1. full-Heusler TiMn<sub>2</sub>Ge: DFT-r2SCAN (remark: doubtful) electronic DOS in a window of about ±0.2 eV centered on the Fermi energy 0.622 states/eV per atom, average v<sub>F</sub> 2.948 10⁵ m/s, spin polarization near the Fermi level 21.66 %, max. atomic spin moment m<sub>s</sub> 2.615 μB
2. ZnTe (space group F-43m), Sn substituting for Te, 1 in 16: MS0 (remark: doubtful) computed width of the largest electronic gap close to E<sub>F</sub> 1.036 eV [observed: undoped ZnTe (sphalerite, F-43m): band gap 2.25 eV (at Γ)]
3. (001) monoclinic CsO<sub>3</sub> surface (space group P2<sub>1</sub>/c), 7.7-Å-thick slab: DFT-PBEsol (remark: doubtful: the cells may differ in a second way, such as a distortion that only some of them made, so their differences needn't come from the stated change) E<sub>vac</sub> − E<sub>VBM</sub> 3.96 eV
4. monoclinic Al<sub>2</sub>Si<sub>2</sub>O<sub>7</sub> (space group P2<sub>1</sub>/c): DFT-PBEsol ΔE<sub>f</sub> -2.92 eV atom⁻¹ [observed: Al2Si2O7 (metakaolinite): formation enthalpy -792.7 kcal/mol (298 K)]
5. ScW (space group P4/nmm), (001) surface, 15.0 Å film: DFT-r2SCAN mean nearest-neighbour distance 2.779 Å, slab thickness between the outermost nuclei 12.43 Å, shortest interatomic distance d<sub>min</sub> 2.678 Å
6. (11-20) hexagonal Nb<sub>2</sub>CSi surface (space group P6<sub>3</sub>/mmc), 4.8-Å-thick slab: DFT-r2SCAN surface energy γ 2.41 J/m²
7. (10-10) trigonal TiTaC<sub>2</sub> surface (space group P-3m1), 6.3-Å-thick slab: DFT-PBEsol surface energy γ 4.11 J/m²
8. trigonal Ba<sub>3</sub>CaFe<sub>2</sub>O<sub>9</sub> (space group P-3m1), copper incorporated on the iron sublattice (Cu<sub>Fe</sub>), sublattice concentration 1/6: r2SCAN+rVV10 (remark: doubtful: the cell isn't fully relaxed) net spin magnetisation per cell 3 μB, max. atomic spin moment m<sub>s</sub> 2.381 μB
9. orthorhombic Nb<sub>13</sub>Rh<sub>3</sub> (space group Amm2), gold incorporated on the rhodium sublattice (Au<sub>Rh</sub>) (next to 12 Nb and 2 Rh), sublattice concentration 1/6: BLYP electronic DOS in a window of about ±0.4 eV centered on the Fermi energy 0.878 states/eV per atom
10. (11-20) trigonal Ca<sub>2</sub>Au<sub>2</sub>PSb surface (space group P3m1), 4.4-Å-thick slab: PET-OMat-S (machine-learned potential) surface energy γ 0.54 J/m²
11. monoclinic Sr<sub>3</sub>YIr<sub>8</sub> (space group Cm), neutral iridium-site vacancy (V<sub>Ir</sub>) (site 3 of 4), vs. pure elements, 36 atoms/cell: r2SCAN+SOC (remark: doubtful: it includes the strain energy of another functional's geometry) E<sub>form</sub> 1.60 eV
12. monoclinic CsBiN (space group C2/m): DFT-r2SCAN average volume per atom 37.9 A^3/atom
13. (11-20) hexagonal Ti<sub>4</sub>CuGaN<sub>2</sub> surface (space group P-6m2), 5.9-Å-thick slab: DFT-HSE06 (remark: doubtful: it includes the strain energy of another functional's geometry) surface energy γ 2.15 J/m²
14. (110) tetragonal AuAg<sub>4</sub> surface (space group I4/mmm), 6.1-Å-thick slab: DFT-r2SCAN surface energy γ 1.05 J/m²
15. monoclinic Na<sub>2</sub>ScSbTe<sub>4</sub> (space group P2/m): DFT-HSE06 computed width of the largest electronic gap close to E<sub>F</sub> 1.428 eV, computed energy of the lowest unoccupied state relative to the highest occupied state 1.428 eV
16. chalcopyrite MgSiAs2 (space group I-42d), Sb substituting for Mg, 1 in 16: MS-B86bl computed energy of the lowest unoccupied state relative to the highest occupied state 0.000 eV
17. (110) tetragonal CoPtNi<sub>2</sub>Al<sub>2</sub> surface (space group P4mm), 6.0-Å-thick slab: DFT-HSE06 (remark: doubtful: the cells may be in different spin or electronic states, so their differences needn't come from the stated change) magnetic moment per atom 0.46 μB per atom
18. tetragonal Mg<sub>4</sub>RhGa (space group I4/mcm), neutral magnesium-site vacancy (V<sub>Mg</sub>), vs. pure elements, 24 atoms/cell: DFT-PBEsol E<sub>form</sub> 1.24 eV
19. orthorhombic CaW<sub>2</sub>B<sub>6</sub> (space group Immm), neutral antisite calcium on the tungsten sublattice (Ca<sub>W</sub>), periodic cell with 27 atoms: DFT-r2SCAN electronic DOS in a window of about ±0.4 eV centered on the Fermi energy 0.218 states/eV per atom
20. (110) tetragonal Pd<sub>3</sub>Se surface (space group I-4), 14.3-Å-thick slab: TM (remark: doubtful: it includes the strain energy of another functional's geometry) surface energy γ 1.56 J/m²
21. tetragonal CrIr<sub>2</sub>Rh (space group I4/mmm), neutral antisite rhodium on the chromium sublattice (Rh<sub>Cr</sub>), periodic cell with 32 atoms: DFT-r2SCAN average outward relaxation of the first-neighbor shell around the defect 0.017 Å, max. displacement of host atoms 0.018 Å
22. tetragonal Ca<sub>2</sub>Cu<sub>4</sub>GaSi<sub>3</sub> (space group P-4m2), neutral copper-site vacancy (V<sub>Cu</sub>) (site 3 of 3), vs. pure elements, 30 atoms/cell: vdW-DF-cx (remark: doubtful: it includes the strain energy of another functional's geometry) E<sub>form</sub> 0.85 eV
23. monoclinic MgLa<sub>2</sub>Y (space group C2/m), tin incorporated on the magnesium sublattice (Sn<sub>Mg</sub>), sublattice concentration 1/8: DFT-r2SCAN substitution energy E<sub>sub</sub> -1.55 eV
24. rhombohedral Nb<sub>7</sub>Fe<sub>6</sub> (space group R-3m): MEAM (force field) stiffness matrix element C44 53.00 GPa, ν<sub>VRH</sub> 0.378, isotropic aggregate V<sub>P</sub> 5.433 km s⁻¹, polycrystalline shear wave velocity 2.407 km s⁻¹, Debye temperature (elastic) 328.1 K